Simulation summary

When NiPdZr2 (space group No. 26) is calculated with MACE-MPA-0 (machine-learned potential), the lowest optical phonon at the zone centre (negative if imaginary) is 79.93 cm⁻¹.
We ran DFT (LDA) on CoCuS4Sn (space group No. 74) and found that its theoretical smallest direct gap is 0.523 eV.
When CoAu3In3Sn (space group Pmm2) (no spin) is calculated with DFT (LDA), the density of states within about 0.4 eV of the Fermi level is 0.583 states/eV per atom.
We ran DFT-PBEsol on WCrS6 (space group P4/nmm) and found that its formation energy is 0.06 eV per atom.
We ran r2SCAN+rVV10 on SiTe (silicon monotelluride) (space group No. 36) and found that its electron effective mass is 0.23 electron masses.
We ran DFT (LDA) on ICl3 (iodine(III) chloride) (space group No. 2) (pressure: 1.5 GPa) and found that its hole mass (harmonic mean over directions) is 1.998 m_e.
We ran MACE-MPA-0 (machine-learned potential) on CoFeTiV (space group No. 216) (+0.8% (001) biaxial strain) and found that its energy relative to the unstrained cell is 0.741 meV/atom and its mean in-plane stress, positive in tension is 1.228 GPa.
When Ba2BiO6Sc (space group No. 225) is calculated with TPSS, the volume is 14.9 Å³ per atom.
We ran DFT-r2SCAN on BaPd2Zn5 (space group No. 71) and found that its volume is 19.4 Å³ per atom.
When V3Ir3Ge2Si (space group P-62m) is calculated with PET-OMat-S (machine-learned potential), the formation energy is -0.42 eV per atom.
When CFe2RuZn (space group No. 123) is calculated with TM, the theoretical band gap is 0.00 eV.
We ran mBJ on beta-Mg2P2O7 (space group C2/m) and found that its theoretical smallest direct gap is 8.431 eV.
We ran DFT-r2SCAN on FLiSeSr (space group No. 129) (remark: doubtful) and found that its hole mass (harmonic mean over directions) is 0.816 m_e.
When ScI3 (space group P63/m) is calculated with DFT-PBEsol, the lowest optical phonon at the zone centre (negative if imaginary) is 29.64 cm⁻¹.
When Fe13Ge3 (space group No. 221) is calculated with PBEsol+DMFT, the largest lasting moment of a d shell in the paramagnet is 2.425 μB and the largest instantaneous moment of a d shell is 2.653 μB.
We ran TM on C26H12Se8 (space group No. 2) (remark: doubtful: it includes the strain energy of another functional's geometry) and found that its formation energy is 0.19 eV per atom.
We ran mBEEF on AlO3V (space group No. 194) (up-up-down-down magnetic structure) and found that its largest spin moment on one atom is 1.935 μB and its energy relative to the parallel start is 0.144 meV per V atom.
When cubic BaFeO3 (space group No. 221) (-1.2% [111] uniaxial strain) is calculated with optPBE-vdW, the density of states within about 0.2 eV of the Fermi level is 0.249 states/eV per atom, the spin polarisation near the Fermi level is -22.84 %, the largest spin moment on one atom is 2.838 μB, the energy relative to the unstrained cell is 1.592 meV/atom and the uniaxial stress, positive in tension is -3.274 GPa.
We ran DFT-PBEsol on AlF5Nb (space group No. 71) (at the lattice parameters of VAlF5) (remark: doubtful: a missing or small moment may come from starting with too little spin, or none) and found that its density of states within about 0.2 eV of the Fermi level is 1.575 states/eV per atom.
When Cl6InNa2Sc (space group No. 146) (ordered R3 structure with 50% unlike-atom pairs) is calculated with DFT-PBEsol, the hole mass (harmonic mean over directions) is 3.273 m_e and the energy relative to the R3 order with 100% unlike pairs is -8.362 meV/atom.
We ran revPBE0 on Y2SiCrO8 (space group I-4) and found that its theoretical band gap is 2.72 eV.
We ran DFT (LDA) on In4GaP3As2 (space group Imm2) and found that its volume is 24.6 Å³ per atom.
When Ta2Te9 (space group No. 15) is calculated with HSE06+D3(BJ), the theoretical smallest direct gap is 0.812 eV.
When AuIn3Rh4 (space group No. 123) is calculated with PET-OMat-S (machine-learned potential), the lowest optical phonon at the zone centre (negative if imaginary) is 61.41 cm⁻¹.